First-principles data

## CoRu5Ta4 [C2/m, #12]
GAM results
density of states within about 0.4 eV of the Fermi level: 0.588 states/eV per atom

## MoO8Pb3 [Immm, #71]
GGA-PBEsol results
density of states within about 0.4 eV of the Fermi level: 0.228 states/eV per atom

## AgCCrY2 [P4/mmm, #123], Lu on the Y site (LuY), 1 in every 12 substituted
MS1 results
density of states within about 0.4 eV of the Fermi level: 0.478 states/eV per atom
spin polarisation near the Fermi level: -12.25 %
net spin moment of the cell: 15.3 μB
largest spin moment on one atom: 2.858 μB

## AuGe3Sr2 [Fmmm, #69], neutral Ge vacancy (VGe) (site 2 of 2), supercell of 24 atoms
rMS-RPBEl results
density of states within about 0.4 eV of the Fermi level: 0.330 states/eV per atom

## CoIn3Pd12 [P4/mmm, #123]
r²SCAN results
density of states within about 0.4 eV of the Fermi level: 0.750 states/eV per atom
spin polarisation near the Fermi level: -10.01 %
largest spin moment on one atom: 2.243 μB

## CrB-type YSi [Cmcm], La substituting for Y, 1 in 16
HSE results
density of states within about 0.4 eV of the Fermi level: 0.427 states/eV per atom

## Sc2Pd2Pt2Zn3 [Cm]
WC results
density of states within about 0.4 eV of the Fermi level: 0.345 states/eV per atom

## Co2AuSe4 [I41/amd], neutral Au vacancy, 28-atom cell
r2SCAN+rVV10 results
density of states within about 0.4 eV of the Fermi level: 0.467 states/eV per atom

## Ca2Pt4Si3Zn [P-4m2, #115], neutral Ca on the Zn site (CaZn), supercell of 40 atoms
HSE03 results
density of states within about 0.4 eV of the Fermi level: 0.435 states/eV per atom

## C5N3Zr8 [R-3m, #166], B on the C site (BC) (site 2 of 3), 1 in every 10 substituted
SOGGA results
density of states within about 0.4 eV of the Fermi level: 0.241 states/eV per atom

## BFe6GeSi [P-6, #174]
PBEsol+SOC results
density of states within about 0.4 eV of the Fermi level: 0.691 states/eV per atom
largest spin moment on one atom: 2.196 μB
largest orbital moment on one atom, in size: 0.051 μB

## Cr3Rh4 [C2/m, #12]
AM05 results
density of states within about 0.4 eV of the Fermi level: 1.218 states/eV per atom